Relaxed structures from a DFT study of a Si vacancy near the interface of SiO2 on Si0.75Ge0.25(001) strained to Si

They can include metastable forms and reference structures, such as a clean host or a free molecule. Learned potentials proposed many of the starting structures, and made any amorphous part.

A periodic cell (Ge40H12O138Si225, charge -2), relaxed in HSE06:
415
Lattice="10.8886 10.8886 0 -10.8886 10.8886 0 0.5327 0.1803 30.2467" pbc="T T T"
O -8.06 8.198 0.173
O 2.826 8.198 0.172
O -2.555 2.719 0.285
O -2.554 13.6 0.271
Si 1.67 7.102 0.615
Si -6.464 15.014 0.646
Si 4.425 15.017 0.65
Si 1.672 17.99 0.615
Si -6.939 9.318 0.653
Si 3.947 9.319 0.652
Si -9.589 12.164 0.718
Si 1.295 12.167 0.724
Si -3.413 7.383 0.801
Si -1.724 9.117 0.77
Si -3.63 12.455 0.779
Si 7.26 12.457 0.785
Si -3.417 18.27 0.79
Si -1.723 20.003 0.769
Si -1.438 3.786 0.87
Si -1.439 14.669 0.857
Si 2.837 5.424 1.862
Si 2.837 16.315 1.866
Si -2.549 5.532 2.013
Si -5.291 8.212 1.969
Si 0.108 8.207 1.986
Si 5.595 8.206 1.961
Si -8.054 10.926 1.991
Si 2.827 10.921 1.992
Si -2.556 16.413 1.995
Si 0.11 19.095 1.985
Si -2.583 10.858 2.113
Si 8.307 10.856 2.115
Si -5.198 13.658 2.065
Si 5.69 13.66 2.069
Si 0.071 2.608 2.187
Si 0.064 13.501 2.187
Si 1.529 4.071 3.329
Si -6.671 6.789 3.278
Si 4.218 6.783 3.276
Si -6.665 12.301 3.339
Si 4.217 12.297 3.334
Si 1.52 14.963 3.324
Si -3.881 4.153 3.416
Si -1.168 6.822 3.41
Si 1.479 9.549 3.363
Si -9.404 9.555 3.36
Si -4.019 9.563 3.427
Si 6.868 9.554 3.419
Si -3.884 15.039 3.412
Si -1.176 17.7 3.39
Si -1.265 12.181 3.531
Si 9.63 12.179 3.531
Si -8.005 8.18 4.676
Si -2.576 8.21 4.741
Si 2.881 8.172 4.673
Si -7.99 13.659 4.738
Si 2.883 13.652 4.725
Si -2.579 19.08 4.725
Si -2.562 2.765 4.795
Ge 0.174 5.417 4.777
Ge -5.339 5.461 4.757
Ge 0.132 10.828 4.848
Ge -5.359 10.933 4.807
Ge 5.52 10.919 4.793
Si -2.567 13.654 4.797
Ge -5.339 16.346 4.759
Ge 0.159 16.305 4.767
Ge 0.14 21.719 4.851
Si -6.715 9.518 6.148
Si 4.165 9.505 6.141
Ge 1.546 17.728 6.144
Si -1.202 4.069 6.187
Ge 1.568 6.829 6.166
Ge -3.931 6.853 6.164
Si -1.271 9.512 6.223
Ge -9.353 12.291 6.166
Ge -3.945 12.32 6.209
Ge 1.521 12.287 6.161
Ge 6.942 12.304 6.182
Si -6.669 14.98 6.183
Si -1.213 14.96 6.186
Si 4.203 14.978 6.157
Ge -3.93 17.732 6.164
Si -1.263 20.373 6.197
Si -2.57 5.431 7.529
Si -5.33 8.219 7.543
Si 0.121 8.16 7.535
Si 5.547 8.205 7.534
Si -8.02 10.886 7.548
Si 2.853 10.872 7.532
Si 8.304 10.89 7.549
Si 5.552 13.652 7.548
Si -2.561 16.329 7.54
Si 2.885 16.34 7.546
Si 0.12 19.047 7.543
Si 0.147 2.739 7.575
Si 2.921 5.456 7.593
Si -2.575 10.935 7.601
Si 0.131 13.624 7.566
Si -5.305 13.683 7.596
Si 1.547 4.071 8.917
Si -1.231 6.801 8.884
Si 1.483 9.513 8.882
Si 6.923 9.538 8.884
Si -3.962 9.563 8.916
Si -6.682 12.293 8.882
Si 4.187 12.274 8.863
Si 9.649 12.266 8.913
Si 1.525 14.96 8.883
Si 6.958 14.97 8.895
Si -1.228 17.693 8.902
Si 4.213 17.735 8.905
Si 1.493 20.41 8.882
Si 4.27 6.838 8.97
Si -1.251 12.341 8.987
Si -3.894 15.007 8.959
Si -2.59 8.168 10.227
Si 8.264 8.162 10.222
Ge 0.125 5.411 10.272
Si 2.851 8.201 10.274
Ge 0.109 10.868 10.281
Ge 5.523 10.91 10.257
Ge -5.333 10.963 10.302
Si -7.959 13.646 10.306
Si 2.877 13.619 10.26
Si 8.295 13.624 10.29
Ge 0.129 16.275 10.269
Ge 5.574 16.328 10.278
Si 2.86 19.098 10.274
Ge 0.119 21.755 10.29
Si -2.515 13.781 10.431
Ge -5.182 16.403 10.405
Si -1.29 9.487 11.641
Si -1.285 20.344 11.605
Si -1.237 4.062 11.684
Ge -3.918 6.83 11.688
Ge 1.523 6.79 11.682
Si -6.723 9.589 11.665
Si 4.156 9.567 11.666
Ge -9.337 12.256 11.669
Ge 1.52 12.258 11.668
Ge 6.892 12.287 11.703
Ge -3.958 12.374 11.734
Si -6.594 14.987 11.71
Si 4.208 14.957 11.671
Ge 1.503 17.697 11.653
Si -1.223 15.198 11.915
Ge -3.688 17.713 11.912
Si 5.561 8.238 12.949
Si 0.142 2.707 13.017
Si 0.04 8.106 13
Si -5.35 8.239 12.974
Si -2.652 10.841 12.993
Si 8.212 10.772 12.969
Si 0.147 13.632 13.01
Si 2.879 16.294 13.048
Si -0.182 18.769 12.955
Si -2.569 5.415 13.081
Si 2.936 5.428 13.068
Si -8.081 10.848 13.132
Si 2.84 10.89 13.105
Si 5.515 13.662 13.136
Si -5.225 13.797 13.219
Si -1.902 16.963 13.735
Si -1.277 12.216 14.245
Si 9.599 12.154 14.196
Si 1.266 20.179 14.229
Si 1.41 9.43 14.309
Si 4.229 17.771 14.319
Si 1.551 4.04 14.368
Si 4.28 6.9 14.355
Si -4.025 9.53 14.397
Si 6.852 9.484 14.427
Si 1.532 14.913 14.41
Si -1.262 6.792 14.471
Si -6.685 12.327 14.517
Si 4.157 12.288 14.515
Si 6.95 15.008 14.478
Si -3.669 15.247 14.529
Si 10.821 10.67 15.523
Ge -0.04 16.297 15.55
Si -0.012 10.759 15.563
Si 8.348 13.496 15.641
Si -2.652 18.844 15.571
Si 2.726 19.008 15.633
Si 2.798 8.146 15.689
Si -2.508 13.558 15.722
Ge 0.188 5.388 15.767
Ge -5.165 5.743 15.802
Si -2.653 8.205 15.775
Si 3.001 2.945 15.907
Ge 5.76 5.75 15.855
Ge -5.339 10.903 15.88
Ge 5.532 10.89 15.853
Si 3.008 13.812 15.902
O -9.899 11.629 16.333
O 1.064 11.728 16.321
Si -0.836 3.579 16.9
Si 9.284 9.586 16.901
Si -0.753 14.499 16.949
Si 1.668 17.37 16.943
Si 4.177 4.583 17.044
Si -6.99 9.574 17.028
Si 4.15 15.464 17.014
Si 1.79 6.552 17.082
Si 3.931 9.609 17.093
Si -1.504 9.747 17.052
Si -3.61 12.043 17.119
Si 7.256 11.996 17.07
Si 0.76 1.946 17.382
O 2.27 2.546 17.374
Si 0.83 12.879 17.437
O 2.357 13.445 17.423
Ge -3.992 7.167 17.468
Ge 6.904 7.234 17.477
O 8.277 10.777 17.492
O 2.895 16.414 17.504
O 2.985 5.571 17.62
O -2.549 10.889 17.621
H -7.896 10.502 17.756
H 2.99 10.533 17.779
H -1.261 3.953 18.263
O -5.926 14.824 18.318
H -1.179 14.898 18.306
O 4.991 14.875 18.291
O 1.002 18.006 18.293
O -0.997 19.762 18.258
O 1.071 7.194 18.397
O -0.92 8.952 18.369
O -4.123 12.878 18.429
O 6.798 12.891 18.37
Si -5.605 8.551 18.566
Si 5.316 8.573 18.619
O 0.25 1.282 18.766
O 0.347 12.115 18.787
Si 6.291 14.278 19.032
Si -0.326 18.513 19.038
O -3.372 4.461 19.115
Si -0.285 7.664 19.12
Si -4.611 14.28 19.066
O -3.393 15.352 19.105
O -1.327 6.411 19.157
O -1.356 17.265 19.184
Si -2.907 6.013 19.337
Si -2.945 16.911 19.335
O -5.025 9.851 19.413
O 5.901 9.864 19.479
O -6.169 7.529 19.737
O 4.725 7.558 19.786
Si -0.014 1.265 20.344
Si 0.027 12.129 20.355
O 5.81 13.973 20.533
O 0.134 19.052 20.501
O 0.126 8.141 20.613
O -5.083 14.002 20.577
O -1.565 12.06 20.71
O 9.291 12.093 20.734
O 0.632 2.609 20.936
O -3.153 6.315 20.934
Si -5.28 10.405 20.913
O -10.236 10.789 20.922
O 0.639 13.489 20.945
O -3.197 17.19 20.941
Si 5.603 10.419 20.966
O 0.685 10.776 20.973
O -6.261 11.679 21.008
O 4.601 11.679 21.02
O 3.233 13.88 21.22
Si -6.338 7.671 21.341
O -7.662 13.85 21.252
Si 4.549 7.689 21.387
Si -6.195 13.235 21.445
Si 4.689 13.242 21.42
O -3.865 10.869 21.515
Si -0.002 20.31 21.493
Si 0.023 9.429 21.578
O 6.997 10.92 21.595
O 1.575 4.966 21.658
O 1.565 15.854 21.677
O 3.036 18.143 21.72
Si 1.758 3.345 21.81
O 3.029 7.27 21.75
O -5.979 9.201 21.752
O 4.902 9.219 21.808
O -1.553 9.703 21.844
O 9.304 9.686 21.754
Si -2.317 11.127 21.809
Si 8.566 11.123 21.819
Si 1.767 14.235 21.807
O -5.361 6.696 22.174
O 5.518 6.715 22.231
Si -3.87 6.119 22.373
Si -3.88 17.01 22.392
Si 2.318 6.076 22.567
Si 2.325 16.968 22.565
O -3.914 4.564 22.839
O 5.197 13.439 22.947
O -3.93 15.458 22.875
O 0.724 20.011 22.896
O 0.763 9.141 22.977
O -5.687 13.417 22.975
O 1.511 2.828 23.318
O -2.194 11.828 23.253
O 8.762 11.758 23.288
O 1.553 13.699 23.314
O 3.461 5.252 23.362
O 3.473 16.146 23.357
O -3.166 6.954 23.575
O -3.139 17.847 23.573
O 1.325 6.691 23.677
O 1.351 17.607 23.678
Si -4.704 14.388 23.816
Si 6.2 14.387 23.786
H 2.003 14.127 24.046
H 1.957 3.251 24.055
Si 0.658 18.991 24.134
Si 0.653 8.071 24.172
O -0.877 7.768 24.504
O -0.856 18.667 24.521
O 7.218 13.436 24.599
Si -2.807 12.101 24.709
Si 8.095 12.084 24.71
O -3.693 13.45 24.656
Si 3.914 5.118 24.892
Si -2.315 7.226 24.922
O -5.574 15.22 24.899
O 5.342 15.221 24.879
Si 3.935 16.002 24.884
Si -2.298 18.122 24.924
O -3.704 10.816 25.169
O 7.175 10.82 25.177
O 1.386 19.637 25.406
O 1.36 8.652 25.484
O 2.73 4.23 25.564
O 4.067 6.57 25.565
O 2.758 15.108 25.56
O 4.089 17.453 25.556
O -2.159 5.832 25.747
O -1.56 12.357 25.707
O 9.314 12.356 25.736
O -2.149 16.726 25.748
O -2.965 8.368 25.881
O 7.937 8.375 25.882
O 5.429 8.84 25.978
O -5.468 8.85 25.979
H -8.021 10.649 26.148
H 2.837 10.607 26.1
Si -4.017 9.569 26.161
Si 6.875 9.567 26.165
O 0.755 2.703 26.412
O 0.767 13.588 26.4
Si -8.75 9.474 26.635
Si -6.359 7.666 26.655
Si 4.538 7.662 26.662
Si 2.137 9.444 26.655
Si -0.744 2.249 26.87
Si 2.03 3.583 26.865
Si -0.734 13.134 26.85
Si 2.041 14.468 26.857
O -1.54 3.627 27.214
Si -1.918 5.208 27.222
O -7.686 8.385 27.242
O -1.528 14.511 27.198
Si -1.908 16.092 27.217
O 3.227 8.391 27.273
O -7.764 13.532 27.583
O 3.128 13.528 27.587
O -3.968 10.196 27.661
O 6.919 10.192 27.667
O -5.578 15.047 27.663
O 5.304 15.056 27.662
O 1.059 20.849 27.742
O 1.621 4.788 27.845
O -5.514 6.848 27.781
O 5.391 6.837 27.775
O 1.079 9.961 27.767
O 1.627 15.677 27.831
O -0.701 6.039 27.926
O -0.695 16.923 27.927
O -3.288 5.399 28.048
O -5.524 12.346 27.998
O 5.375 12.353 27.999
O -3.278 16.272 28.047
O -0.558 12.069 28.065
O 10.33 12.079 28.088
Si -6.314 13.728 28.265
Si 4.577 13.731 28.266
Si -4.857 16.345 28.337
Si 6.021 16.356 28.339
Si -4.731 11.134 28.739
Si 6.16 11.138 28.743
Si 0.575 5.549 28.807
Si 0.133 10.783 28.79
Si 11.024 10.78 28.788
Si 0.583 16.43 28.802
O -0.957 9.766 29.434
O 9.935 9.765 29.435
O 1.385 6.743 29.529
O 1.393 17.623 29.529
H -3.157 7.314 29.615
O -5.773 10.207 29.559
O 5.113 10.216 29.564
H -3.16 18.21 29.602
O -3.663 11.842 29.713
O 7.229 11.844 29.717
O -6.471 14.041 29.844
O 4.422 14.043 29.846
O 0.007 4.489 29.87
O 0.018 15.365 29.862
O -5.1 16.26 29.941
O 5.782 16.267 29.942
H 2.39 2.416 30.012
H 2.398 13.303 30.021
O -9.892 11.262 30.059
O 0.974 11.279 30.068
